DFT results

With r2SCAN+U, we obtain for CrMgCaO₄F [C2/c] a paramagnetic Curie–Weiss temperature of 1.7 K.